| Crystal | Space group | System | Theory | Remark | Result |
|---|---|---|---|---|---|
| amorphous SiO2 surface with an OH density of 4.1 nm⁻² | - | reaction O-H* + HfI4 → O-HfI3* + HI at a full inhibitor layer of trimethoxy(propyl)silane (bound by Si(nPr)(OMe)3 + H* → SiC5H13O2* + CH4O; 2.8 per nm²), less one molecule per cell,, A = 1.45 nm² per cell | ωB97M-V//r2SCAN+rVV10 | not checked against measurements; one patch of a glass that a learned potential made; the slab has a lower form | transition-state energy (relative to the separated reactants) -0.92 eV; activation barrier (from the adsorbed state) 0.75 eV; shift of the transition-state energy by the inhibitor (inhibited less uninhibited surface, each at its best site) -0.09 eV; reaction energy (from the separated reactants to the adsorbed products) -1.37 eV; reaction energy (from the separated reactants to the separated products) -1.10 eV |
| bare Mo(110) | - | inhibitor layer of butylphosphonic acid (bound by BuPO3H2 → PC4H10O3* + ½ H2), 1.54 nm² cell | r2SCAN+rVV10 | this method missed its lab check on layers' densities and losses | saturation coverage (until sites run out or further molecules gain over 2.0 eV less than the first) 5.9 molecules per nm² |
| Si(111) terminated with one H per outermost Si atom | - | etch step (*Si)SiH2F + HF(g) → *SiH + SiH2F2(g) (HF breaking the last Si-Si back bond), surface area of 1.15 nm² per cell | HSE06-D3(BJ)//r2SCAN+rVV10 | not checked against measurements | adsorption energy before reaction (negative if bound) -0.28 eV; reaction energy (from the separated reactants to the separated products) -1.04 eV; reaction energy (from the separated reactants to the adsorbed products, before desorption) -1.18 eV; desorption energy of the gaseous product 0.15 eV |
| OH-terminated amorphous HfO2 (6.7 OH nm⁻²) | - | F atom (bonded to Mo; one of 5 alike) of intact adsorbed MoF6, θ = 0.84 nm⁻² | r2SCAN ΔSCF on r2SCAN+rVV10 geometries | its lab check passed, but had no case like this; one small patch, and a learned potential made the glass; partly dissociated, with a bond stretched by over 18%; a bond of the surface opens | core-level F 1s binding energy (from the vacuum level of the adsorbate-free surface, calibrated to one measured line) 689.34 eV |
| gaseous WCl5(PMe3) | - | name: pentachloro(trimethylphosphine)tungsten | r2SCAN-D4//ωB97X-D3(BJ) | not checked against measurements | vertical ionization energy 7.58 eV; adiabatic ionization energy 7.46 eV; vertical electron affinity 2.55 eV; adiabatic electron affinity 2.90 eV; anion vertical detachment energy 3.06 eV |
| gas-phase dissociative electron attachment e⁻ + Ru(EtCp)(CO) → Ru(CO) + EtCp⁻ | - | - | r2SCAN-D4//ωB97X-D3(BJ) | not checked against measurements | thermochemical threshold energy at 0 K 1.94 eV |
| oxygen vacancy in amorphous In–Zn–O (In:Zn = 5:1) | - | 174-atom supercell, sample 4, E_F at the CBM, referenced to ½O2 | HISS | a learned potential made the glass; not checked against measurements | formation energy at the most stable site (charge +2) 2.16 eV; formation energy at the most stable site (charge 0) 2.33 eV |
| amorphous phase of In-Ga-Zn-O with 5:1:3 cation stoichiometry | - | In atom (bonded to 6 O at 2.13 to 2.37 Å), sample 1, generated by quenching, no defect introduced | LAK on r2SCAN geometries | such values missed their lab check, which had only other elements; a learned potential made the glass | quadrupole coupling C_Q of ¹¹⁵In 187 MHz |
| first transition state in the aqueous cleavage of the P-O bond of PO(OH)2-OSi(OH)3 (a cluster model of phosphosilicate glass) by acid hydrolysis with H3O⁺ | - | 3 further explicit waters, etchant at 1 mol/L, associative path; at this point: P-O forms and H transfer | B3LYP-D4/C-PCM | - | P-O distance (bond to the leaving group) 1.570 Å; magnitude of the imaginary frequency 316 cm-1; P-O distance (forming bond) 1.865 Å; angle between the forming bond and the bond to the leaving group 87 degrees |
| H atom transfer from adsorbed AlH(CH3)Br to the Al-terminated Al3Ta(110) surface, leaving Al(CH3)Br* | - | - | harmonic transition-state theory on r2SCAN+rVV10//rev-vdW-DF2 | the same calculation in rev-vdW-DF2 missed its lab check on barriers | log10 of the forward rate constant in s⁻¹ (200 °C) 6.3; log10 of the forward rate constant in s⁻¹ (300 °C) 7.7; log10 of the forward rate constant in s⁻¹ (400 °C) 8.6; log10 of the reaction probability per collision from the gas (300 °C) 0.0 |
| GaInO4Zn | P2/m | Hg substitutional on Ga, Ga and Zn ordered in rows, charge 0, spin 1/2, about Cs symmetry, nucleus: O with 1 Ga at 1.93 Å, 2 Zn at 2.07 Å and 1 Hg at 2.18 Å, with the most spin | DD-PBE0 on HSE06 geometries | - | isotropic ¹⁷O hyperfine coupling a -43.1 MHz; axial ¹⁷O hyperfine coupling b (A∥ = a + 2b) -44.4 MHz; quadrupole coupling eQVzz/h of ¹⁷O -4.37 MHz; net spin on the atom (in its Voronoi cell) 0.263 electrons |
| Ru(0001)-p(2×2)-O (θ = 1/4, hcp sites) | - | Cl atom (in C3H7ClSi; bonded to Si, and to Ru of the surface) of reacted Si(nPr)Cl3 (split into C3H7ClSi (on O and Ru) and 2 × Cl (on Ru)), θ = 0.99 nm⁻² | r2SCAN on r2SCAN+rVV10 geometries | other products may be lower | Bader charge of Cl (ground state) -0.66 e; Bader charge of Cl (with the core hole, counting its charge) -0.06 e; adsorbate's gain of Bader electrons with the core hole (which overstates the charge transfer) 0.65 |
| Mo–Br bond cleavage (MoBr* → Mo* + Br*) on the O-covered (12.1 atoms/nm²) Si termination of tetragonal MoSi2(112) | - | in-plane cell area 1.24 nm² | r2SCAN+rVV10//rev-vdW-DF2 | the same calculation in rev-vdW-DF2 missed its lab check on clean surfaces' barriers; the surface itself rearranges; the layer rearranges into a higher form than its reference, and a lower one may exist; an adsorbed atom has sunk below the surface; the layer has a lower arrangement that the search missed; may include a further rebuilding of the surface | reverse activation barrier from the separately adsorbed products 0.35 eV |
| Σ11 (113)[1-10] symmetric tilt grain boundary in CsCl-type RuAl | - | - | r2SCAN | - | radius of the largest interstitial hole, to the nearest nucleus 2.13 Å |
| charge-compensated Gd/Ga co-doped polar orthorhombic Hf0.5Zr0.5O2 (Pca2_1) with Gd on 6.25% and Ga on 6.25% of cation sites and vacancies on 3.12% of O sites | - | σ = 0, Hf14Zr14Gd2Ga2O62 SQS (one configuration), monodomain, direction 1 = longest axis, direction 3 = +P defined from the fluorite structure | r2SCAN+rVV10 | - | clamped-ion piezoelectric constant e33 0.57 C/m²; internal-strain part of the piezoelectric constant e33 -2.12 C/m²; clamped-ion elastic constant C33 432 GPa |
| NH2- and H-covered AlN(10-10), each outermost Al bearing one NH2 and each outermost N one H | - | reaction N-H* + AlEt3 → N-AlEt2* + C2H6 (first ligand exchange), A = 0.93 nm² per surface cell | ωB97M-V//r2SCAN+rVV10 | not checked against measurements | adsorption energy before reaction (negative if bound) -1.65 eV; reaction energy (from the separated reactants to the separated products) -2.30 eV; reaction energy (from the separated reactants to the separated products, at the best site found) -2.72 eV; reaction energy (from the separated reactants to the adsorbed products, before desorption) -2.66 eV; desorption energy of the gaseous product 0.36 eV |